{"formula": "Si", "case": "complex formed by a platinum substitutional and a carbon substitutional (Pt_Si–C_Si), charge -1, spin 1/2, about Cs symmetry, nucleus: Si with 4 Si at 2.35 to 2.39 Å, 5.44 Å from the atom with the most spin", "xc": "r2SCAN on HSE06 geometries", "remark": "the isotropic part lacks core polarization", "Fermi-contact hyperfine coupling a for silicon-29 [MHz]": -41.5, "b(²⁹Si) (A∥ = a + 2b) [MHz]": -1.97}
{"formula": "4H-CSi", "case": "substitutional magnesium impurity at the silicon site (Mg_Si), 4H polytype, charge +1, spin 3/2, on the quasi-cubic site of Si, about C3v symmetry, nucleus: Si with 4 C at 1.86 to 1.88 Å, 1.86 Å from the atom with the most spin, mean of 6 alike", "xc": "r2SCAN on HSE06 geometries", "remark": "the isotropic part lacks core polarization", "Fermi-contact hyperfine coupling a for silicon-29 [MHz]": 8.81, "b(²⁹Si) (A∥ = a + 2b) [MHz]": -0.40}
{"formula": "beta-Si3N4", "sg": "P63/m", "case": "interstitial Ta, charge 0, spin 1/2, about S6 symmetry, nucleus: Si with 4 N at 1.73 to 1.75 Å, 3.48 Å from the atom with the most spin, mean of 6 alike", "xc": "r2SCAN on HSE06 geometries", "remark": "the isotropic part lacks core polarization", "Fermi-contact hyperfine coupling a for silicon-29 [MHz]": -1.05, "b(²⁹Si) (A∥ = a + 2b) [MHz]": -0.35}
{"formula": "alpha-quartz O2Si", "case": "complex formed by a substitutional tin impurity at the silicon site and a substitutional boron impurity at the silicon site (Sn_Si–B_Si), charge 0, spin 1/2, about C1 symmetry, nucleus: Si with 4 O at 1.60 to 1.65 Å, 3.11 Å from the atom with the most spin", "xc": "DFT-HSE06", "remark": "the isotropic part lacks core polarization", "Fermi-contact hyperfine coupling a for silicon-29 [MHz]": 16.2, "b(²⁹Si) (A∥ = a + 2b) [MHz]": -0.58}